Formula	Symmetry	Case	Functional	Result	observed
InNaCl$_3$	R3, No. 146	-	r²SCAN+rVV10	formation energy per atom -1.62 eV atom⁻¹	-
CdPo	F$\bar{4}$3m, No. 216	-	Boltzmann equation in r²SCAN	Wigner coherence term as a fraction of the total lattice thermal conductivity at room temperature (r2SCAN, Boltzmann transport) 1.75 %; ⟨Γ/ω⟩ (phonon BTE, r2SCAN, 300 K) 2.66 %	-
TaAuCa$_2$O$_6$	P2$_1$/m, No. 11	(12$\bar{1}$) slab	r2SCAN meta-GGA	surface energy σ 1.09 J m-2	-
AlSc$_3$C$_4$	Immm, No. 71	-	phonons alone in r²SCAN, at 300 K	conduction-electron mean free path at room temperature calculated with r2SCAN plus any correction for spin-orbit interaction 10.2 nm; resistivity due to electron-phonon scattering at room temperature 24.22 μΩ-cm	-
Mo$_2$YSbO$_9$	C2/c, No. 15	-	an optimally tuned hybrid with spin-orbit coupling	theoretical band gap 4.94 eV	-
calcium ferrite (Fe$_2$CaO$_4$)	-	-	HSE06 hybrid DFT	theoretical min. direct gap 2.88 eV	band gap = 1.9 eV (orthorhombic)
BiLa$_3$O$_7$	Cmcm, No. 63	-	r2SCAN meta-GGA	κ$_{lat}$ along the a axis at room temperature from the phonon Boltzmann equation in r2SCAN 2.38 W/m-K; lattice thermal cond. κ$_{latt}$ ∥ b (T = 300 K, r2SCAN, Boltzmann eq.) 3.00 W/m-K; κ$_L$,c(300 K) from DFT (r2SCAN) + phonon BTE 4.30 W/m-K; phonon MFP at 50% of cumulative κ$_L$ at room temperature from the Boltzmann transport equation with r2SCAN 35.4 nm; Tr(κ$_L$)/3 of the isotopically pure material at room temperature (BTE, r2SCAN functional) 3.23 W/m-K; 4-phonon to total scattering rate ratio for heat-carrying modes (phonon BTE, r2SCAN, 300 K) 15.6 %	-
InMg$_2$AgTe$_4$	I$\bar{4}$2m, No. 121	temperature: 300, mass of: Mg, mass: 200.6	Boltzmann equation in r²SCAN, with Mg's mass set to 200.6	wave-like tunneling fraction of the lattice thermal conductivity at room temperature from the Boltzmann transport equation in r2SCAN with the mass of one element altered 2.39 %; four-phonon contribution to the total scattering rate of heat-carrying phonons at room temperature with one element's mass modified (BTE, r2SCAN) 25.6 %; phonon mean free path at 50% cumulative lattice thermal conductivity at room temperature (BTE, r2SCAN, one element's mass changed) 190.6 nm; a-axis lattice thermal conductivity κ$_{lat}$ at room temperature with mass substitution on one element (r2SCAN, phonon BTE) 3.17 W/m-K; κ$_L$ along b at room temperature (r2SCAN, phonon BTE, modified mass for one element) 3.17 W/m-K; κ$_{ph}$ ∥ c (300 K, phonon BTE, DFT-r2SCAN, modified mass for one element) 3.27 W/m-K	-